First-principles data

According to hybrid DFT (HSE06), a sheet of SnGeS2Se2 (remark: doubtful) has an electron affinity (EA) of 5.5 eV.
According to rVV10, a two-dimensional (2D) nanosheet of monoclinic ordered MoS1.5Se0.5 (space group Pm) (2 layers) (remark: doubtful) has an electron affinity (EA) of 5.0 eV.
At the DFT (LDA) level, the (11-20) surface of trigonal Cd2HgSeTe2 (space group P3m1) (4.5 Å film) shows an electron affinity (EA) of 3.8 eV.
At the DFT-PBEsol level, the (100) surface of orthorhombic Si2CN4 (space group Aea2) (11.0 Å film) shows an electron affinity (EA) of 2.9 eV.
At the DFT (LDA) level, the (001) surface of tetragonal Ag4WO4 (space group I4/mmm) (9.7 Å film) shows an electron affinity (EA) of 4.2 eV.
At the DFT (r2SCAN) level, the (100) surface of orthorhombic Hf3SiO8 (space group Cmmm) (9.9 Å film) shows an electron affinity (EA) of 4.4 eV.
According to DFT-PBE, the (110) surface of chalcopyrite MgSiAs2 (space group I-42d) (8.4 Å film) has an electron affinity (EA) of 4.3 eV.
At the DFT-PBEsol level, the (001) surface of anosovite-type Ta3N5 (10.2 Å film) shows an electron affinity (EA) of 3.6 eV.
According to DFT-PBE, a (110) slab of CsCl (about 14 Å thick, with F for the outermost Cl) has an electron affinity (EA) of 0.8 eV.
According to DFT-PBE, the (11-20) surface of SnGe3 (space group R3m) (6.3 Å film, hydrogen-capped) has an electron affinity (EA) of 3.6 eV.
According to PBE0@PBE, a sheet of Hf3S4Se2 (space group C2/m) (1 layer) has an electron affinity (EA) of 4.4 eV.
At the DFT-PBE level, the (11-20) surface of trigonal InGaNAs (space group P3m1) (7.4 Å film) shows an electron affinity (EA) of 4.4 eV.
According to HSE06@PBE, a two-dimensional (2D) nanosheet of orthorhombic BN (space group Fmm2) (4 layers) has an electron affinity (EA) of 1.6 eV. Measurements on BN (cubic, F-43m) find an electron affinity of -0.3 eV.
At the DFT-PBE level, the (11-20) surface of SnGe2SeTe2 (space group P3m1) (4.2 Å film) shows an electron affinity (EA) of 3.9 eV.
At the DFT-PBEsol level, the (001) surface of β-Ag2Se (7.7 Å film) shows an electron affinity (EA) of 4.7 eV.
According to DFT (r2SCAN), the (11-20) surface of trigonal Ge5C (space group P3m1) (7.5 Å film) has an electron affinity (EA) of 4.5 eV.
According to DFT (r2SCAN), a (001) film of CsI (about 12 Å thick, with K for the outermost Cs) has an electron affinity (EA) of 1.7 eV.
According to vdW-DF, the (110) surface of monoclinic Sn7S2Se5 (space group C2/m) (8.1 Å film) has an electron affinity (EA) of 3.9 eV.
According to RPBE, a sheet of Pb4SO3 has an electron affinity (EA) of 2.1 eV.
At the DFT-PBEsol level, a two-dimensional (2D) nanosheet of BiSbSTe2 shows an electron affinity (EA) of 4.4 eV.
At the DFT-PBEsol level, the (110) surface of tetragonal ordered Sc0.5Al0.5N (space group P4/mmm) (8.7 Å film) shows an electron affinity (EA) of 2.4 eV.
According to DFT (LDA), the (100) surface of orthorhombic ordered Ga0.5Al0.5N (space group Pmn21) (6.3 Å film) has an electron affinity (EA) of 3.8 eV.
According to PBE+D3(BJ), a two-dimensional (2D) nanosheet of monoclinic AsP (space group C2) (1 layer) has an electron affinity (EA) of 3.9 eV.
According to WC, the (010) surface of monoclinic SnGe4STe4 (space group Cm) (4.2 Å film) has an electron affinity (EA) of 3.9 eV.